{"formula": "Sm₂Te₃", "sg": "Pnma", "xc": "DFT-r2SCAN", "volumetric mass density [g/cm^3]": 7.08, "decomposition energy ΔEd (compound minus competing phases) [meV/atom]": -59, "observed": "density = 7.31 g/cm³ (orthorhombic)"}
{"formula": "Os₃Ge", "sg": "P4/mmm", "xc": "DFT-r2SCAN", "volumetric mass density [g/cm^3]": 19.15, "decomposition energy ΔEd (compound minus competing phases) [meV/atom]": 315, "crystal binding energy relative to isolated atoms [eV atom⁻¹]": 6.70, "DOS at the Fermi level [per eV per atom]": 0.55}
{"formula": "Zr₅GeSb₃", "sg": "P6₃/mcm", "xc": "DFT-r2SCAN", "volumetric mass density [g/cm^3]": 7.78, "decomposition energy ΔEd (compound minus competing phases) [meV/atom]": -21, "crystal binding energy relative to isolated atoms [eV atom⁻¹]": 5.33, "DOS at the Fermi level [per eV per atom]": 0.49}
{"formula": "Ti₂₇BC₂₇", "sg": "P3m1", "case": "treated as non-magnetic", "xc": "DFT-r2SCAN", "volumetric mass density [g/cm^3]": 4.88, "crystal binding energy relative to isolated atoms [eV atom⁻¹]": 7.08, "DOS at the Fermi level [per eV per atom]": 0.18}
{"formula": "MoIr₃Cs₁₂F₂₈", "sg": "Immm", "xc": "DFT-r2SCAN", "volumetric mass density [g/cm^3]": 5.12, "decomposition energy ΔEd (compound minus competing phases) [meV/atom]": 6, "crystal binding energy relative to isolated atoms [eV atom⁻¹]": 3.99}
{"formula": "PtLaSr₂", "sg": "P4/nmm", "xc": "DFT-r2SCAN", "volumetric mass density [g/cm^3]": 5.09, "decomposition energy ΔEd (compound minus competing phases) [meV/atom]": 10, "crystal binding energy relative to isolated atoms [eV atom⁻¹]": 3.94, "DOS at the Fermi level [per eV per atom]": 0.69}
{"formula": "Zr₁₀N₂H", "sg": "P1", "case": "treated as non-magnetic", "xc": "DFT-r2SCAN", "volumetric mass density [g/cm^3]": 6.40, "crystal binding energy relative to isolated atoms [eV atom⁻¹]": 5.98, "DOS at the Fermi level [per eV per atom]": 0.562}
{"formula": "TaGe", "sg": "P2₁3", "xc": "DFT-PBEsol", "volumetric mass density [g/cm^3]": 12.82, "decomposition energy ΔEd (compound minus competing phases) [meV/atom]": 12, "DOS at the Fermi level [per eV per atom]": 0.33}
{"formula": "PdBa₄O₆", "sg": "R3̄c", "xc": "DFT-r2SCAN", "volumetric mass density [g/cm^3]": 6.51, "decomposition energy ΔEd (compound minus competing phases) [meV/atom]": -12, "crystal binding energy relative to isolated atoms [eV atom⁻¹]": 4.98}
{"formula": "Sn₅Cd₂Hg₃Cu₁₀S₂₀", "sg": "C2", "xc": "DFT-r2SCAN", "volumetric mass density [g/cm^3]": 5.26, "decomposition energy ΔEd (compound minus competing phases) [meV/atom]": 8, "crystal binding energy relative to isolated atoms [eV atom⁻¹]": 3.39}
{"formula": "CuZr₄Ge", "sg": "I422", "xc": "DFT-r2SCAN", "volumetric mass density [g/cm^3]": 7.06, "decomposition energy ΔEd (compound minus competing phases) [meV/atom]": 28, "crystal binding energy relative to isolated atoms [eV atom⁻¹]": 5.53, "DOS at the Fermi level [per eV per atom]": 1.22}
{"formula": "Ti₇HfCr₈F₄₈", "sg": "I4/mmm", "xc": "r²SCAN+U", "volumetric mass density [g/cm^3]": 3.04, "decomposition energy ΔEd (compound minus competing phases) [meV/atom]": 74}
{"formula": "Ti₃C₂Se₂", "sg": "R3̄m", "xc": "DFT-r2SCAN", "volumetric mass density [g/cm^3]": 5.17, "crystal binding energy relative to isolated atoms [eV atom⁻¹]": 5.94, "DOS at the Fermi level [per eV per atom]": 0.365}
{"formula": "CuYOSe", "sg": "P4/nmm", "xc": "DFT-r2SCAN", "volumetric mass density [g/cm^3]": 6.27, "decomposition energy ΔEd (compound minus competing phases) [meV/atom]": 13, "crystal binding energy relative to isolated atoms [eV atom⁻¹]": 5.53}
{"formula": "Cu2HgGeSe2S2", "sg": "C2", "xc": "r²SCAN+rVV10", "volumetric mass density [g/cm^3]": 6.10, "decomposition energy ΔEd (compound minus competing phases) [meV/atom]": 20, "crystal binding energy relative to isolated atoms [eV atom⁻¹]": 3.41}
{"formula": "CdCu₂SiS₄", "sg": "Pmn2₁", "xc": "DFT-r2SCAN", "volumetric mass density [g/cm^3]": 4.30, "decomposition energy ΔEd (compound minus competing phases) [meV/atom]": -17, "crystal binding energy relative to isolated atoms [eV atom⁻¹]": 3.81, "observed": "density = 4.27 g/cm³ (orthorhombic, X-ray density)"}
{"formula": "Au₁₅Pt", "sg": "P6̄m2", "xc": "DFT-r2SCAN", "volumetric mass density [g/cm^3]": 18.77, "decomposition energy ΔEd (compound minus competing phases) [meV/atom]": 12, "crystal binding energy relative to isolated atoms [eV atom⁻¹]": 3.55, "DOS at the Fermi level [per eV per atom]": 0.34}
{"formula": "AlCu₂Ba₂", "sg": "R3̄m", "xc": "DFT-r2SCAN", "volumetric mass density [g/cm^3]": 4.56, "decomposition energy ΔEd (compound minus competing phases) [meV/atom]": 0, "crystal binding energy relative to isolated atoms [eV atom⁻¹]": 3.27, "DOS at the Fermi level [per eV per atom]": 0.52}
{"formula": "Cd₃Se₂S", "sg": "Cmc2₁", "xc": "r²SCAN+rVV10", "volumetric mass density [g/cm^3]": 5.36, "decomposition energy ΔEd (compound minus competing phases) [meV/atom]": 2, "crystal binding energy relative to isolated atoms [eV atom⁻¹]": 2.82}
{"formula": "MnH₂P₂O₇", "sg": "C2/c", "xc": "r²SCAN+U", "volumetric mass density [g/cm^3]": 2.96, "decomposition energy ΔEd (compound minus competing phases) [meV/atom]": -16}
{"formula": "Hf9W4Fe", "sg": "P63/mmc", "xc": "DFT-r2SCAN", "volumetric mass density [g/cm^3]": 14.46, "decomposition energy ΔEd (compound minus competing phases) [meV/atom]": 45, "crystal binding energy relative to isolated atoms [eV atom⁻¹]": 6.75, "DOS at the Fermi level [per eV per atom]": 0.93}
{"formula": "Cs₂GeCl₆", "sg": "Fm3̄m", "xc": "DFT-r2SCAN", "volumetric mass density [g/cm^3]": 3.32, "decomposition energy ΔEd (compound minus competing phases) [meV/atom]": -52, "crystal binding energy relative to isolated atoms [eV atom⁻¹]": 3.11, "observed": "density = 3.45 g/cm³ ((NH4)2PtCl6 type, single crystal)"}
{"formula": "In₂SbP", "sg": "I4̄2d", "xc": "r²SCAN+rVV10", "volumetric mass density [g/cm^3]": 5.35, "decomposition energy ΔEd (compound minus competing phases) [meV/atom]": 22, "crystal binding energy relative to isolated atoms [eV atom⁻¹]": 3.16}
{"formula": "Ni₉Mg₂Pr", "sg": "R3̄m", "xc": "DFT-r2SCAN", "volumetric mass density [g/cm^3]": 7.45, "decomposition energy ΔEd (compound minus competing phases) [meV/atom]": 4, "DOS at the Fermi level [per eV per atom]": 0.68}